Calculated properties

According to r2SCAN+rVV10, RbAuBr₂ (R3̄m) has a computed band gap Eg of 2.8 eV.

When Tl3TaS4 (I-43m) is measured, the band gap is 2.6 eV. According to DD-r2SCANH with spin-orbit coupling, Tl₃TaS₄ (I4̄3m) has a computed band gap Eg of 3.1 eV.

In experiments on SrBi2O6 (P-31m), the optical gap is 2.0 eV (diffuse reflectance). At the HSE06 level, SrBi2O6 (P-31m) shows a computed band gap Eg of 2.9 eV.

At the r2SCAN+rVV10 level, RbAgHgO2 (C2/c) (no spin) shows a computed band gap Eg of 2.2 eV.

At the HSE06 level, Cd3O(OH)4 (P-3m1) shows a computed band gap Eg of 2.4 eV.

At the HSE06 level, La2O(CN2)2 (C2/c) shows a computed band gap Eg of 4.5 eV.

At the r2SCAN level, RbNi2O4 (P21/m) shows a computed band gap Eg of 0.4 eV.

At the r2SCAN level, LaCuBi₂ (P4/nmm) shows a computed band gap Eg of 0.0 eV.